| crystal | space group | functional | result |
|---|---|---|---|
| triclinic Zn3Mn2Ta4O16 | P1 | r2SCAN+U | electron effective mass perpendicular to the bc plane 4.4 m_e |
| NaBa2AlP3 | C2/m | r2SCAN+rVV10 | electron effective mass along a 0.29 m_e; effective mass of electrons along the crystallographic b axis 0.53 m_e; conduction-band effective mass normal to the (001) plane 7.0 m_e |